DFT (PBEsol) gives Cs4 S4 Sn1 (P-43m) a formation energy of -1.02 eV/atom.
HSE06@PBE gives the (001) surface plane of Cs3 F2 H1 (Immm) (film thickness 12.8 Å) a calculated band gap of 3.27 eV.
Experimentally, undoped GaN (zinc blende, F-43m) has a band gap of 3.28 eV (direct). AM05 predicts that a Ge dopant on a Ga site in zinc blende GaN (F-43m) (sublattice concentration 1/27) has a calculated widest gap near the Fermi level of 1.478 eV and a calculated gap between filled and empty levels of 0.000 eV.
RPBE gives the (010) surface plane of Ba1 C1 Cl1 N1 S1 (P21/m) (film thickness 4.6 Å) an electron affinity of 2.05 eV.
AM05 predicts that As1 Sb3 (R3m) has a highest zone-centre vibration of the computed cell of 185.8 cm⁻¹.
PET-OMat-S (machine-learned potential) predicts that the (001) surface plane of Ru2 Y5 (C2/c) (film thickness 7.1 Å) has a surface energy of 1.13 J/m2.
revTPSS gives a Br dopant on a Se site (site 2 of 6) in Bi1 Sb3 Se6 (R3m) (dopant: Br, 16.7%) a calculated gap between filled and empty levels of 0.000 eV.
PBE0@PBE gives the (001) surface of α-PbO2-type GeO2 (Pbcn) (9.7 Å film) an electron affinity of 4.59 eV.
BLYP predicts that the (11-20) surface plane of Ge1 S1 (R3m) (film thickness 22.6 Å) (remark: doubtful: it includes the strain energy of another functional's geometry) has a surface energy of -0.14 J/m2.
DFT (PBE) predicts that an atomically thin sheet of Mo4 S3 Se1 Te4 has a formation energy of -0.50 eV/atom.
DFT (PBE) predicts that a neutral vacant O site (4-fold site) in Al1 In1 O3 (P63/mmc) (30 atoms per supercell, pure elements as reference) has a formation energy of 4.46 eV.
DFT (PBE) gives the (11-20) surface of SrCaSTe (R3m) (6.6 Å film) an electron affinity of 2.74 eV.